First-principles data

According to r²SCAN, Sc at the Mo Σ3 (111) symmetric tilt GB with [1-10] tilt axis (bcc) (Mo substitutional site, 1.9 Å off the boundary plane, 1 solute/0.69 nm²) (remark: this method missed its lab check) has a dopant or impurity segregation energy, bulk Mo substitutional site as zero (negative if trapped) of -0.43 eV.